First-principles data

- Hf2Pt3Ni3 (space group P63/mmc), Y substituting for Hf (site 2 of 2), 1 in 12: r2SCAN+rVV10 substitution energy 0.56 eV
- Cd8SSe3Te4 (space group P3m1), phosphorus on the selenium site (PSe) (site 2 of 3), substitution level 1/9: HSE (remark: doubtful: it includes the strain energy of another functional's geometry) substitution energy 2.39 eV
- MnAl12 (space group Im-3), Ga substituting for Al, 1 in 24: r2SCAN+SOC substitution energy 0.10 eV
- Ta8Pt (space group Fmmm), W substituting for Ta (next to 8 Ta), 1 in 32: PET-OMat-S (machine-learned potential) substitution energy -0.15 eV
- InHg2AgS4 (space group Cm), copper on the mercury site (CuHg) (site 1 of 2), substitution level 1/8: HSE (remark: doubtful: a missing or small moment may come from starting with too little spin, or none) substitution energy 0.61 eV
- InIr4Se8 (space group I-4m2), ruthenium on the iridium site (RuIr), substitution level 1/8: OFR2 (remark: doubtful: it includes the strain energy of another functional's geometry) substitution energy 0.23 eV
- LaThPt4Si4 (space group C2/m), Al substituting for Si (site 2 of 2), 1 in 12: r²SCAN (remark: doubtful: the cells may differ in a second way, such as a distortion that only some of them made, so their differences needn't come from the stated change) substitution energy -0.17 eV
- alpha-Mg2C3, indium on the magnesium site (InMg), substitution level 1/16: r²SCAN substitution energy 3.18 eV
- NbGe2 (space group P3212), molybdenum on the niobium site (MoNb), substitution level 1/9: PET-OMat-S (machine-learned potential) substitution energy 0.79 eV
- LiBC4N4 (space group P-43m), gallium on the boron site (GaB), substitution level 1/4: r²SCAN substitution energy 1.12 eV
- ZnCaSbH (space group R-3m), tellurium on the antimony site (TeSb), substitution level 1/8: r²SCAN substitution energy 0.20 eV
- ZrCuScSe4 (space group Imma), hafnium on the scandium site (HfSc), substitution level 1/4: PET-OMat-S (machine-learned potential) substitution energy 0.71 eV
- V3S4 (space group P63/m), chlorine on the sulfur site (Cl_S) (4-fold site), substitution level 1/16: optB88-vdW (remark: doubtful: it includes the strain energy of another functional's geometry) substitution energy 0.21 eV
- In2Se (space group C2/m), lead on the indium site (PbIn) (next to 4 In and 2 Se), substitution level 1/16: OFR2 (remark: doubtful: it includes the strain energy of another functional's geometry) substitution energy 0.41 eV
- TaEuO4 (space group C2/c), chlorine on the oxygen site (ClO) (3-fold site), substitution level 1/16: HSE substitution energy 2.99 eV
- ordered In0.375Al0.625P (space group R3m), titanium on the aluminum site (TiAl) (site 4 of 5), substitution level 1/20: DFT-LDA (remark: doubtful: it includes the strain energy of another functional's geometry) substitution energy 1.04 eV
- Pb7Se2Te5 (space group P-1), tin on the lead site (SnPb) (site 1 of 4), substitution level 1/14: r²SCAN substitution energy 0.54 eV
- ZrGe2N4 (space group R3m), antimony on the germanium site (SbGe) (3-fold site), substitution level 1/8: GGA-PBEsol substitution energy 1.49 eV
- CaTi2O4-type Al2MgO4, selenium on the aluminum site (SeAl), substitution level 1/12: HSE substitution energy 10.24 eV
- FeCrCoO4 (space group Imma), lead on the iron site (PbFe), substitution level 1/4: GGA-PBEsol (remark: not the ground state; doubtful) substitution energy 1.33 eV
- chalcopyrite ZnSnAs2 (space group I-42d), Ta substituting for Zn, 1 in 8: optB88-vdW (remark: doubtful: it includes the strain energy of another functional's geometry) substitution energy 2.02 eV
- ferroelectric NbLiO3, gallium on the niobium site (GaNb), substitution level 1/8: GGA-PBEsol substitution energy 7.93 eV
- AlZnMg6 (space group C2/m), tin on the zinc site (SnZn), substitution level 1/4: PET-MAD-S 1.6 (machine-learned potential) substitution energy -0.02 eV
- In8PAs3Sb4 (space group Pmm2), tin on the indium site (SnIn) (site 8 of 8), substitution level 1/16: GGA-PBEsol (remark: doubtful) substitution energy 0.58 eV